| Formula | Symmetry | experiment | Theory | Shear modulus of elasticity [GPa] | Young's modulus (Y) [GPa] |
|---|---|---|---|---|---|
| Ti2Cr2C3 | R-3m | - | DFT-r2SCAN | 83 | 212 |
| CaNi₃Al₂ | P6/mmm | - | r²SCAN+rVV10 | 73 | 182 |
| Pb₁₅TaTe₂₄ | P1 | - | r²SCAN+rVV10 | 9 | 25 |
| Ti₂GaN MAX phase | - | - | DFT-r2SCAN | 120 | 292 |
| Hg₁₁Cd₁₂FeO₂₄ | C2/m | - | DFT-r2SCAN | 17 | 45 |
| WMo4 | C2/m | - | DFT-r2SCAN | 133 | 345 |
| CuP10 | P-1 | - | r²SCAN+rVV10 | 22 | 52 |
| Cs₂CoO₃ | Cmce | - | r²SCAN+U | 15 | 38 |
| YBiTe₃ | R3m | - | r²SCAN+D4 | 18 | 44 |
| NaBa₃BiO₆ | R-3c | - | DFT-r2SCAN | 40 | 104 |
| Zr₅Al₃C | P6₃/mcm | - | DFT-r2SCAN | 69 | 171 |
| ScVO3 | Pnma | - | DFT-r2SCAN | 76 | 203 |
| La₂Ni₃Rh | R-3m | - | DFT-r2SCAN | 30 | 82 |
| TaNb₆In | R-3m | - | DFT-r2SCAN | 53 | 144 |
| CaPb₃Te₄ | Pm-3m | - | DFT-r2SCAN | 25 | 62 |
| Ca₈TaMo₁₅O₃₂ | C2 | - | r²SCAN+U | 40 | 107 |
| Ag₂Cr₃TaS₈ | R-3m | - | DFT-r2SCAN | 28 | 76 |
| Tb3InS | Pnma | - | r²SCAN+rVV10 | 40 | 101 |
| BaAg3In3 | Pmmn | - | DFT-r2SCAN | 22 | 57 |
| ThPtGa₃ | I4mm | - | r²SCAN+rVV10 | 53 | 138 |
| orthorhombic iron disilicide | - | Young's modulus = 205 GPa | DFT-r2SCAN | 147 | 354 |
| Sc₂BiSe | P-6m2 | - | r²SCAN+rVV10 | 45 | 111 |
| InSnBr3 | R3c | - | DFT-r2SCAN | 2 | 5 |
| PbS₃ | P2₁/m | - | r²SCAN+rVV10 | 12 | 29 |
| Y₁₅PdAu₁₆ | Fm-3m | - | DFT-r2SCAN | 26 | 71 |
| Ti₃SnN | Pm-3m | - | DFT-r2SCAN | 75 | 193 |
| BaYF₅ | C2/c | - | DFT-r2SCAN | 33 | 86 |
| La₃ZnSi₃ | Imm2 | - | DFT-r2SCAN | 49 | 119 |
| MoBe₄ | I4/mmm | - | DFT-r2SCAN | 131 | 313 |
| Rb₂ZrTe₃O₁₂ | R-3m | - | DFT-r2SCAN | 83 | 201 |
| Ca₂MgAg₃ | P6₃/mmc | - | DFT-r2SCAN | 21 | 54 |
| CdGaON | Pca21 | - | r²SCAN+rVV10 | 52 | 140 |